Within isotropic Eliashberg theory in PBEsol, YbAg (Pm-3m) is found to have a superconducting transition temperature from isotropic Eliashberg theory of 0.0 K.

Within isotropic Eliashberg theory in PBEsol, the thorium ruthenium phosphide ThRu₂P₂ (I4/mmm, #139) is found to have a superconducting transition temperature from isotropic Eliashberg theory of 0.3 K.